Calculated properties

crystal; symmetry; system; functional; energy relative to the unstrained cell [meV/atom]; mean in-plane stress, positive in tension [GPa]
KRbSn₂O₃; R3̄m, No. 166; (0001) biaxial strain, ε = +1.6%; PBE+D3(BJ); 3.377; 1.429